[HSE] Ra₂BeF₆ [Fm3̄m]: theoretical minimum direct band gap = 9.30 eV